DFT results

WNb (space group Amm2), (110) face, 7.8 Å thick film / SOGGA / work function: 3.95 eV